Task: estimate the r2SCAN+D3(BJ)-ATM result for monoclinic Ba2MgZnGe2 [C2/m] (remark: doubtful: it includes the strain energy of another functional's geometry).
Answer: mixing energy relative to BaZnGe and BaMgGe in the P63/mmc structure 15.11 meV per atom

Task: estimate the r2SCAN+D3(BJ)-ATM result for orthorhombic Ba4MgZn3Ge4 [Imm2] (remark: doubtful: it includes the strain energy of another functional's geometry).
Answer: mixing energy relative to BaZnGe and BaMgGe in the P63/mmc structure 12.99 meV per atom